{"formula": "rhombohedral Ge5S2Se2Te", "sg": "R3m, No. 160", "xc": "LDA", "remark": "doubtful: it relaxed to a cell whose proportions differ from the given one's by over 8%", "CBM effective mass [m₀]": 0.12}
{"formula": "rhombohedral MoPb3O6", "sg": "R-3, No. 148", "xc": "PBEsol", "single-crystal elastic constant C13 [GPa]": 79.39, "single-crystal elastic constant C33 [GPa]": 105.0, "single-crystal elastic constant C44 [GPa]": 15.74, "Poisson's ratio from the Hill-averaged bulk and shear moduli": 0.412, "longitudinal wave speed cL in a polycrystal [km s⁻¹]": 3.642, "shear sound speed (polycrystalline) [km s⁻¹]": 1.408}
{"formula": "tetragonal ordered Sn0.25Ge0.75", "sg": "P-4m2, No. 115", "case": "-0.5% biaxial strain in the (001) plane", "xc": "HSE06", "average DOS within approximately ±0.2 eV of the Fermi level [states/eV per atom]": 0.010}
{"formula": "orthorhombic SiS2", "xc": "LDA (VWN)", "theoretical energy gap [eV]": 2.5}
{"formula": "Ba2AgAuO4", "sg": "C2/m", "case": "+2.25% shear strain between [100] and [001]", "xc": "HSE06", "average nearest-neighbor distance [Å]": 2.175, "min. Ba–1NN distance [Å]": 2.685, "distance from Ba to its farthest first-shell neighbor [Å]": 2.754}
{"formula": "high-temperature hexagonal Al2BaO4", "case": "+0.75% uniaxial strain along [1-100]", "xc": "PET-MAD-S 1.6+D3(BJ) (machine-learned potential)", "frequency of the lowest Γ-point optical mode (negative values denote imaginary frequencies) [cm-1]": 68.59}
{"formula": "TaVTi4Ga2", "sg": "I4/mmm", "case": "+2% biaxial strain in the (001) plane, other dimensions held", "xc": "PBEsol", "average DOS within approximately ±0.2 eV of the Fermi level [states/eV per atom]": 1.266, "spin polarization near EF [%]": -12.62, "largest local magnetic moment (spin contribution) [μB]": 1.020, "E_strain [meV per atom]": 10.65, "mean in-plane stress (negative in compression) [GPa]": 5.327}
{"formula": "tetragonal Al6PtBa", "sg": "P4/mmm, No. 123", "xc": "PBEsol", "volume per atom [Å³/atom]": 20}
{"formula": "rhombohedral CuBeAs", "sg": "R-3m, No. 166", "xc": "PET-OMAD-S (machine-learned potential)", "volume per atom [Å³/atom]": 14}
{"formula": "tetragonal rutile VO2", "case": "at 2.5 GPa", "xc": "HSE12s", "frequency of the lowest Γ-point optical mode (negative values denote imaginary frequencies) [cm-1]": -107.8}
{"formula": "tetragonal GaAuMg4", "sg": "I422, No. 97", "case": "on the lattice of Mg4CuGa", "xc": "r²SCAN", "frequency of the lowest Γ-point optical mode (negative values denote imaginary frequencies) [cm-1]": 94.42}
{"formula": "tetragonal GaKSiS4", "sg": "I-4, No. 82", "xc": "LDA", "Debye temperature (elastic) [K]": 284.5}
{"formula": "tetragonal YSm2Mg", "sg": "P4mm, No. 99", "xc": "PBEsol", "average DOS within approximately ±0.2 eV of the Fermi level [states/eV per atom]": 4.574, "Fermi-surface average of vF [10⁵ m/s]": 0.651, "spin polarization near EF [%]": 73.32, "largest local magnetic moment (spin contribution) [μB]": 6.061}
{"formula": "trigonal Ag2BaSe2", "sg": "P-3m1, No. 164", "case": "on the lattice of SrAg2Se2", "xc": "PET-OMAD-S (machine-learned potential)", "remark": "without LO-TO splitting", "top zone-centre optical mode [cm-1]": 180}
{"formula": "tetragonal V2CoHfGe2", "sg": "I4mm, No. 107", "xc": "PBEsol+DMFT", "max. long-lived d moment (PM state) [μB]": 0.529, "highest instantaneous on-site magnetic moment of the d electrons [μB]": 1.852, "quasiparticle mass enhancement": 1.381}
{"formula": "orthorhombic GaAl2Zn3Ir6", "sg": "Immm, No. 71", "case": "+3.6% shear strain between [001] and [010]", "xc": "MS-PBEl", "average DOS within approximately ±0.4 eV of the Fermi level [states/eV per atom]": 0.322}
{"formula": "orthorhombic Cu2GeS3", "sg": "Cmc2_1, No. 36", "xc": "PET-OMat-S (machine-learned potential)", "G_VRH [GPa]": 32.20, "aggregate Young's modulus Y (VRH) [GPa]": 84.21, "Poisson's ratio from the Hill-averaged bulk and shear moduli": 0.307, "longitudinal wave speed cL in a polycrystal [km s⁻¹]": 5.152, "shear sound speed (polycrystalline) [km s⁻¹]": 2.716, "Debye temperature (elastic) [K]": 340.3, "observed": "Cu2GeS3 (Cc): Debye temperature 254 K (300 K); Cu2GeS3 (high-temperature cubic, F-43m): longitudinal speed of sound 5.66 km/s (polycrystal, ultrasonic)"}
{"formula": "orthorhombic NbYO4", "sg": "Cmmm, No. 65", "xc": "PBEsol", "directional harmonic mean hole mass ⟨1/mh*⟩⁻¹ [m₀]": 2.267, "G_VRH [GPa]": 77.03, "aggregate Young's modulus Y (VRH) [GPa]": 202.5, "Poisson's ratio from the Hill-averaged bulk and shear moduli": 0.314, "longitudinal wave speed cL in a polycrystal [km s⁻¹]": 7.397}
{"formula": "rhombohedral CaSrRbO6I", "sg": "R3, No. 146", "case": "at 10 GPa", "xc": "PBEsol0", "theoretical energy gap [eV]": 6.2}
{"formula": "rhombohedral Ga3In2P3As2", "sg": "R3m, No. 160", "case": "+0.5% biaxial strain in the (11-20) plane", "xc": "r²SCAN", "volume per atom [Å³/atom]": 24}
{"formula": "hexagonal VSTe", "sg": "P-6m2, No. 187", "xc": "LDA (VWN)", "average DOS within approximately ±0.2 eV of the Fermi level [states/eV per atom]": 1.029, "spin polarization near EF [%]": -10.23, "largest local magnetic moment (spin contribution) [μB]": 0.532}
{"formula": "orthorhombic Rh2TaB4", "sg": "Immm, No. 71", "case": "-0.75% uniaxial strain along [001]", "xc": "HSE06", "theoretical energy gap [eV]": 0.0}
{"formula": "orthorhombic Y3CdN", "sg": "Pmmm, No. 47", "xc": "HSE06", "bulk modulus [GPa]": 67}
{"formula": "tetragonal VTlK2Se4", "sg": "I-42m, No. 121", "case": "at 0.5 GPa", "xc": "PBEsol", "remark": "without LO-TO splitting", "top zone-centre optical mode [cm-1]": 374}
{"formula": "hexagonal Ga2BaO4", "sg": "P6_322, No. 182", "xc": "r²SCAN", "formation energy from the elements [eV atom⁻¹]": -2.4}
{"formula": "trigonal ordered GaSe0.5S0.5", "sg": "P3m1, No. 156", "case": "+1.5% uniaxial strain along [1-100], other dimensions held", "xc": "rVV10", "frequency of the lowest Γ-point optical mode (negative values denote imaginary frequencies) [cm-1]": 20.05}
{"formula": "HfPtNi2", "sg": "P4/mmm", "xc": "BEEF-vdW", "formation energy from the elements [eV atom⁻¹]": -0.7}
{"formula": "tetragonal Ru3NbTaLa", "sg": "I4/mmm, No. 139", "xc": "HSE03", "theoretical energy gap [eV]": 0.0}
{"formula": "LaAlTa2O8", "sg": "Cmmm", "xc": "PBEsol", "remark": "without LO-TO splitting", "top zone-centre optical mode [cm-1]": 808}
{"formula": "monoclinic ordered Si0.5Ge0.5S2", "sg": "P2_1, No. 4", "xc": "HSE06+D3(BJ)", "formation energy from the elements [eV atom⁻¹]": -0.7}
{"formula": "rhombohedral InTi2N", "sg": "R-3m, No. 166", "case": "on the lattice of Hf2InN", "xc": "PBEsol", "remark": "without LO-TO splitting", "top zone-centre optical mode [cm-1]": 536}
{"formula": "monoclinic PbSn2Ca3S6", "sg": "C2/m, No. 12", "xc": "SevenNet-0 (machine-learned potential)", "remark": "without LO-TO splitting", "top zone-centre optical mode [cm-1]": 222}